First-principles data

We ran r²SCAN on SrPdAgAs2 (P4/nmm) and found that its computed band gap is 0.00 eV. We ran r²SCAN on V8Ga2Al (C2/m) and found that its atomic volume is 13.9 Å^3/atom. We ran r²SCAN on Na3In2GaO6 (C2/m) and found that its computed minimum vertical gap between the valence and conduction bands is 3.06 eV. When GdMg2Ni9 (R-3m) is calculated with r²SCAN, the atomic volume is 13.1 Å^3/atom. We ran r²SCAN on V2MnRh9 (P4/mmm) and found that its magnitude of the Mn quadrupole coupling constant is 3.51 MHz and its highest ν_NQR(Mn) is 1.05 MHz. We ran r2SCAN+rVV10 on YRhBi2 (I4/mmm) and found that its ε1 at 633 nm is -4.6 and its imaginary part of the dielectric constant at a wavelength of 633 nm is 14. We ran r²SCAN on CrFeIr6 (P4/mmm) and found that its average Bader volume per Cr atom is 8.7 Å^3, its average Bader volume per Fe atom is 9.1 Å^3 and its average Bader volume per Ir atom is 15.4 Å^3. We ran r²SCAN on RbPaTiO5 (C2/c) and found that its average Bader volume per Rb atom is 25.1 Å^3, its average Bader volume per Pa atom is 16.1 Å^3, its average Bader volume per Ti atom is 8.7 Å^3 and its average Bader volume per O atom is 17.8 Å^3. We ran HSE06 on MgGaVO4 (P4122) and found that its computed band gap is 3.02 eV. When MgPdPt6 (P4/mmm) is calculated with r²SCAN, the shortest Mg–Pt distance is 2.77 angstrom, the shortest Pd–Pt distance is 2.77 angstrom and the nearest-neighbour Pt–Pt distance is 2.77 angstrom. When K3Na2I5 (Immm) is calculated with r2SCAN+rVV10, the effective mass of electrons along the crystallographic a axis is 0.32 m₀, the electron effective mass along c is 0.32 m₀ and the electron m* (∥ b) is 0.33 m₀. When La6CoGa3 (P21/c) is calculated with r²SCAN, the product of resistivity and electron mean free path along the least favourable axis is 33.5 ×10⁻¹⁶ Ω m². We ran r²SCAN on AgCuHgGeS4 (I-4) and found that its magnitude of the S quadrupole coupling constant is 19.8 MHz and its highest ν_NQR(S) is 10.5 MHz. When BaMgGa2Sn2 (P-3m1) is calculated with r²SCAN, the E_f is -0.38 eV per atom. We ran r²SCAN on TiZn3 (P63/mmc) and found that its imaginary dielectric function ε2 (interband only) at 0.5 eV is 35, its imaginary dielectric function ε2 (interband only) at 0.75 eV is 43, its imaginary dielectric function ε2 (interband only) at 1 eV is 33, its imaginary dielectric function ε2 (interband only) at 1.25 eV is 28, its imaginary dielectric function ε2 (interband only) at 1.5 eV is 25 and its imaginary dielectric function ε2 (interband only) at 2 eV is 15. When CsPtTeO6 (P312) is calculated with r²SCAN, the E_f is -1.03 eV per atom.